First-principles data

a Si dangling bond (backed by one Ge, one O and one Si) near the interface of SiO2 on Si0.5Ge0.5(001) strained to Si, 0.7 Å into the Si0.5Ge0.5 from interface 2, total charge 0, reaction: Si• + HF → Si-F + H
functional: DFT (r2SCAN)
remark: one path at one site in one model; the released atom ends up bonded, not free; an end point may not be fully relaxed; the path dips below its start; not checked against measurements
energy change from the isolated neutral dangling bond and gaseous HF to the initial state: 0.29 eV

a Si dangling bond (backed by two Si and one Ge) near the interface of SiO2 on Si0.75Ge0.25(110) strained to Si, 0.8 Å into the Si0.75Ge0.25 from interface 2, total charge 0, reaction: Si• + HF → Si-F + H
functional: HISS
remark: one path at one site in one model; the released atom ends up bonded, not free; not checked against measurements
energy change from the isolated neutral dangling bond and gaseous HF to the initial state: 0.07 eV
transition-state energy, E_TS, with the bare neutral dangling bond and HF in the gas phase as the energy zero: 1.64 eV
final-state energy, E_FS, with the bare neutral dangling bond and HF in the gas phase as the energy zero: 0.24 eV

silicon dangling bond back-bonded to one oxygen and two germanium atoms near the interface of HfO2/SiO2 on Si0.75Ge0.25(001) biaxially strained to match silicon, 0.4 Å into the Si0.75Ge0.25 from interface 4, the lower (001) face of Si0.75Ge0.25 against SiO2, total charge 0, reaction: Si• + HF → Si-F + H
functional: LC-ωPBE
remark: one path at one site in one model; the molecule starts bonded to another atom; the released atom ends up bonded, not free; an end point may not be fully relaxed; the path dips below its start; not checked against measurements
energy change from the isolated neutral dangling bond and gaseous HF to the initial state: -0.63 eV

near-interface Si dangling bond with three C back-bonds at SiO2 on both polar faces of 4H-SiC, in model 3, 0.6 Å into the 4H-SiC from interface 1, the Si face, (0001), of 4H-SiC against SiO2, total charge 0, reaction: Si• + HF → Si-F + H
functional: LC-ωPBE
remark: one path at one site in one model; the released atom ends up bonded, not free; not checked against measurements
energy change from the isolated neutral dangling bond and gaseous HF to the initial state: -0.09 eV
transition-state energy, E_TS, with the bare neutral dangling bond and HF in the gas phase as the energy zero: 1.04 eV
final-state energy, E_FS, with the bare neutral dangling bond and HF in the gas phase as the energy zero: -3.04 eV

near-interface Ge dangling bond with three O back-bonds at GeO2/Ge(001), 3.7 Å into the amorphous GeO2 from interface 2, total charge 0, reaction: Ge• + HF → Ge-F + H
functional: DFT (r2SCAN)
remark: one path at one site in one model; not checked against measurements
energy change from the isolated neutral dangling bond and gaseous HF to the initial state: -0.58 eV
transition-state energy, E_TS, with the bare neutral dangling bond and HF in the gas phase as the energy zero: 1.09 eV
final-state energy, E_FS, with the bare neutral dangling bond and HF in the gas phase as the energy zero: 0.71 eV
ΔE_rxn (separated reactants → separated products): 0.78 eV